Calculated properties

Within DFT (r2SCAN), an O atom (of a hydroxyl; neighbours Ga at 1.96 Å (which has 6 O), Zn at 2.01 Å (4 O), Ga at 2.13 Å (5 O); H at 0.983 Å; 0.98 Å from the defect) at interstitial H (charge -1; as a hydroxyl; nearest metals Zn at 2.4 Å, Ga at 2.4 Å, Ga at 2.4 Å, Ga at 2.5 Å and Ga at 2.7 Å) in a-In–Ga–Zn–O with cation ratio In:Ga:Zn = 1:4:1 (remark: not checked against measurements; a learned potential made the glass; metals trap two of the electrons, and in HSE06 such forms are almost never as stable as charge +1; includes a lasting rearrangement of the glass; without the cell's charged background, about 0.2 eV higher per unit of positive charge; with the core hole its sign may differ) is found to have an initial-state oxygen 1s core-electron binding energy minus its mean value in the film without defects of 0.17 eV and a defect-induced initial-state shift in the O 1s binding energy of the same atom of -0.58 eV.
Within harmonic transition-state theory on RPBE//rev-vdW-DF2, the reaction Ir(C2H4)2(acac)* + H* → Ir(C2H4)2* + Hacac* on Ir(211) (Hacac: acetylacetone (enol), acac: acetylacetonate) (remark: DFT didn't follow the whole path) is found to have a base-10 logarithm of the per-site forward rate constant in s⁻¹ at 200 °C and unit coverages of 6.0, a base-10 logarithm of the per-site forward rate constant in s⁻¹ at 300 °C and unit coverages of 7.2, a base-10 logarithm of the per-site forward rate constant in s⁻¹ at 400 °C and unit coverages of 8.1 and a log10 of the reverse rate coefficient in s⁻¹ per surface site at 300 °C, for unit coverages of the reacting species of -9.2.
Within DFT (r2SCAN), C_O-H complex near the a-HfO2/a-In3GaZn2O8 interface (2.5 Å into the amorphous In3GaZn2O8 from interface 1) (remark: one site in one model; one charge is only metastable; the glass itself may hold the carrier; includes a wider rearrangement of the stack; the same calculation in HSE06 missed its lab check) is found to have a thermodynamic charge-state transition energy (+2/+1) measured from the valence band top of amorphous In3GaZn2O8 of 1.54 eV and a thermodynamic charge-state transition energy (+1/0) measured from the valence band top of amorphous In3GaZn2O8 of 1.81 eV.
the reaction BH3* → BH2* + H* on Mo(110) precovered with 10.7 O per nm² (1.12 nm² cell) was studied in RPBE//rev-vdW-DF2 (remark: the layer has a lower arrangement that the search missed; the layer rearranges into a higher form than its reference, and a lower one may exist), where its change in apparent activation energy relative to the clean surface, both measured from the gas phase equals 0.61 eV.
An In atom (bonded to 6 O; 3.91 Å from the defect) at an O vacancy holding one H (charge +1; as H on metal; the missing O was bonded to 4 In; nearest metals In at 2.1 Å, In at 2.2 Å, In at 2.6 Å, In at 2.6 Å and In at 3.7 Å) in amorphous In-Ga-Zn oxide (In:Ga:Zn = 3:1:1) was studied in DFT (r2SCAN) (remark: not checked against measurements; a learned potential made the glass; without the cell's charged background, about 0.2 eV higher per unit of positive charge; with the core hole its sign may differ), where its initial-state indium 1s core-electron binding energy minus its mean value in the film without defects equals -0.07 eV and its defect-induced initial-state shift in the In 1s binding energy of the same atom equals -0.05 eV.
Within HSE06 on r²SCAN geometries, a Zn atom (bonded to 4 O; 2.42 Å from the defect) at interstitial H (charge +1; as a hydroxyl; nearest metals Zn at 2.4 Å, Zn at 2.4 Å, Zn at 2.6 Å, Zn at 2.6 Å and In at 2.7 Å) in amorphous indium zinc oxide with an atomic In:Zn ratio of 1:5 (remark: such values missed their lab check; a learned potential made the glass) is found to have a ⁶⁷Zn NMR quadrupolar coupling parameter C_Q of -14.8 MHz.
Cu migration by the vacancy mechanism in NiSi2 (space group Fm-3m) (on Ni's site, paired with a vacancy of Ni) was studied in DFT (r2SCAN) (remark: not checked against measurements; an upper bound; activation energies built on it missed their lab check), where its migration barrier in all three dimensions equals 3.42 eV and its energy of the highest solute–vacancy exchange transition state above the lowest-energy solute–vacancy pair equals 2.67 eV.
monoclinic (P21/c) ZrO2 with Mg on 6.25% of the cation sites and W on 6.25% of the cation sites (stress-free, one quasi-random Zr28Mg2W2O64 cell) was studied in r²SCAN+rVV10, where its O effective coordination number equals 3.3 and its mean bond length at O sites equals 2.121 Å.
The reaction N-H* + AlH3(NMe3) → N-AlH2(NMe3)* + H2 (first ligand exchange) on AlN(10-10) with NH2 and H coadsorbed on all surface Al and N sites, respectively (one per site) (0.93 nm² cell) was studied in transition-state theory on r²SCAN+rVV10 (remark: this method missed its lab check on barriers; a higher saddle may lie on the way; a lower path may exist), where its lg(k/s⁻¹) for passage over the barrier from the adsorbed state at 100 °C equals 0.2, its lg(k/s⁻¹) for passage over the barrier from the adsorbed state at 200 °C equals 2.8, its lg(k/s⁻¹) for passage over the barrier from the adsorbed state at 300 °C equals 4.5 and its lg(k/s⁻¹) for passage over the barrier from the adsorbed state at 400 °C equals 5.7.
Within r²SCAN+rVV10, the band of the symmetric Si-Cl stretch of Cl bonded to Si (mixed with the motion of the slab's own bonds; Si-Si stretch of Si bonded to three Cl and Si; the lower in wavenumber of 2 such; one mode per cell) at the reacting site after the step SiHCl3(g) → SiCl3* + H* (at the two atoms of one dimer (bare Si and bare Si)) on adsorbate-free Si(001)-(2x1) (2.4 nm² cell) (remark: not checked against measurements; the product may have lower forms; less sure, as it couples to atoms that were held) is found to have an integrated IR absorption intensity per cell, polarised along the surface normal of 3.6 km/mol.
Within r²SCAN+rVV10, antipolar orthorhombic (Pbca) HfO2 with Gd on 6.25% of the cation sites and compensating vacancies on 1.56% of the O sites (clamped to the polar phase's (111) plane at -1% biaxial strain, in its own lowest orientation, one quasi-random Hf30Gd2O63 cell) (remark: not checked against measurements) is found to have a pseudocubic short-axis length of 5.020 Å, an intermediate edge length of the pseudocubic cell of 5.057 Å and a longest edge of the pseudocubic cell of 5.211 Å.
The reaction Fe(CH3)3* → Fe vacancy + Fe(CH3)3(g) at a top Fe atom (originally bonded to 5 F) on FeF3(01-12) slab at its fivefold-coordinated site (1.33 nm² cell) was studied in RPBE//r²SCAN+rVV10 (remark: not checked against measurements; a state may be metastable; its electronic state is in doubt), where its energy cost of releasing the etch product from the surface into the gas phase equals 2.80 eV.
the S_O defect near the amorphous HfO2/1L MoS2 interface (5.5 Å into the amorphous HfO2 from interface 2, at a site bonded to 3 Hf) was studied in r²SCAN+rVV10 (remark: one site in one model; a metastable level in HSE06; not converged with the cell's size; its depth differs with its charge; the same calculation in HSE06 missed its lab check), where its CTL (+4/+3) referenced to the VBM of single-layer MoS2 equals 1.02 eV and its CTL (+3/+2) referenced to the VBM of single-layer MoS2 equals 0.56 eV.
The band of the O-C stretch of CH3 bonded to O (the 2nd highest in wavenumber of 3 such; one mode per cell) at the reacting site before the step O-Hf(OMe)3* + H2S → O-Hf(OMe)2(SH)* + MeOH (earlier: Hf(OMe)4 monomer binds at O-H and loses OMe as MeOH) on OH-terminated α-cristobalite SiO2(101) with 4.9 single Si-OH groups per nm² (1.6 nm² cell) was studied in DFT-PBEsol (remark: not checked against measurements), where its integrated IR absorption intensity per cell, polarised along the surface normal equals 8.7 km/mol.
Within G0W0@ωB97X-D3(BJ)//ωB97X-D3(BJ), gaseous Fe(CO)4(PF3) (name: tetracarbonyl(trifluorophosphine)iron) (remark: not checked against measurements) is found to have a binding energy of occupied level 7, counted from the highest, with levels of like energy grouped of 15.1 eV, a binding energy of occupied level 8, counted from the highest, with levels of like energy grouped of 15.9 eV, a binding energy of occupied level 9, counted from the highest, with levels of like energy grouped of 15.9 eV, a binding energy of occupied level 10, counted from the highest, with levels of like energy grouped of 16.2 eV, a binding energy of occupied level 11, counted from the highest, with levels of like energy grouped of 16.6 eV and a binding energy of occupied level 12, counted from the highest, with levels of like energy grouped of 16.9 eV.
Within r²SCAN+rVV10, a top Ga atom (originally bonded to 6 F) carrying 3 Me2amd (the surface has 3 F fewer; Me2amd = N,N'-dimethylacetamidinate) on GaF3(01-12) at its sixfold site (2.01 nm² cell) (remark: a state may be metastable) is found to have a Bader partial charge on the gallium atom of 1.92 e, a summed ligand Bader charge of -1.27 e, an outward displacement of the Ga atom of 1.80 Å, a shortest surface bond of the Ga atom of 1.97 Å and a residual coordination number of the Ga atom to the surface of 2.
Within DFT (r2SCAN), a N(i)-S(C) pair in 4H-carborundum (space group P6_3mc, no. 186) (in its lowest form at each charge) (remark: not checked against measurements) is found to have a (+/-) level relative to the valence band maximum of 2.40 eV, a d(ET − EV)/dp, +1/-1 level of 5 meV/GPa and a pressure coefficient of the depth of the (+1/-1) charge transition level below the conduction band edge of -2 meV/GPa.
grain-boundary diffusion of Ge along the (10-12)[1-210] symmetric tilt boundary of hcp Ru was studied in DFT (r2SCAN) (remark: this method missed its lab check), where its Q along [1-210] (formation + migration) equals 3.41 eV and its Q along [10-1-1] (formation + migration) equals 3.91 eV.
Ti on Ga's site near the interface of amorphous Al2O3 on β-Ga2O3(-201) (2.3 Å into the β-Ga2O3 from interface 1) was studied in HISS (remark: one site in one model), where its ε(+1/0) above the β-Ga2O3 valence band maximum equals 3.77 eV.
Within r²SCAN on HSE06 geometries, a Sr(Hf)-F(O) pair in ordered Hf0.5Zr0.5O2 (space group Pc, no. 7) (polar orthorhombic phase, Hf and Zr in alternate (001) planes, charge 0, spin 1/2, on the O site with 2 Hf and 1 Zr at a mean 2.11 Å, about C1 symmetry, nucleus: O with 2 Hf at 2.05 to 2.13 Å and 1 Zr at 2.17 Å, 2.71 Å from the atom with the most spin) (remark: this charge is never the stable one; the defect's images may have set the spin's place; in a test radical the isotropic part was over 25% off the all-electron value) is found to have a Fermi contact hyperfine coupling a_iso of ¹⁷O of -7.56 MHz and an A_dip(¹⁷O) (A∥ = A_iso + 2A_dip) of -7.32 MHz.
the dissociation of adsorbed Mo(C6H6) into adsorbed Mo and adsorbed C6H6 on the Si-terminated Mo5Si3(110) surface was studied in harmonic transition-state theory on RPBE//rev-vdW-DF2 (remark: only an estimate, as no saddle converged), where its log10 of the forward rate coefficient in s⁻¹ at 200 °C equals -15.3, its log10 of the forward rate coefficient in s⁻¹ at 300 °C equals -10.4 and its log10 of the forward rate coefficient in s⁻¹ at 400 °C equals -6.9.
Ti(B) in zinc blende boron nitride (charge -1, spin 1, about Td symmetry, nucleus: N with 4 B at 1.53 to 1.57 Å, 4.0 Å from the atom with the most spin, mean of 12 alike) was studied in hybrid DFT (HSE06), where its smallest-magnitude principal value of the ¹⁴N hyperfine tensor equals 0.96 MHz, its ¹⁴N HFC principal value Aii (second largest in magnitude) equals 0.99 MHz, its A(¹⁴N) principal value (largest in magnitude) equals 1.34 MHz and its core-polarization correction to the ¹⁴N Fermi-contact hyperfine coupling equals -0.02 MHz.
the aqueous cleavage of the Zr-O bond of Zr(OSiH3)2(OH)-OSiH3 (a cluster model of a silicate of Zr) by acid hydrolysis with H3O⁺ (3 further explicit waters, etchant at 1 mol/L, hydrolysis) was studied in ωB97M-V/SMD//B3LYP-D4 (remark: this method missed its lab check; includes the metal's uptake of water; the metal may hold too few waters; forms with a further bridge, which can be much lower, were left out), where its relative electronic energy of the pre-reactive complex (separated reactants set to zero) equals -141.5 kJ mol⁻¹, its transition-state electronic energy for Zr–O bond cleavage relative to separated reactants equals -86.7 kJ mol⁻¹ and its ΔE_elec of the product complex vs. separated reactants equals -102.2 kJ mol⁻¹.
The band of the bend of CH bonded to two C and Cu (mixed with the C-C stretch of CH bonded to two C and Cu; the 4th highest in wavenumber of 8 such; 2 modes per cell) at the reacting site after the step RuCp2 → Ru(C5H5)* + C5H5* on clean Cu(111) surface (0.9 nm² cell) was studied in r²SCAN+rVV10 (remark: such values missed their lab check in r2SCAN+rVV10; the product may have lower forms), where its min. harmonic freq. in the band equals 984 cm^-1 and its max. harmonic freq. in the band equals 1005 cm^-1.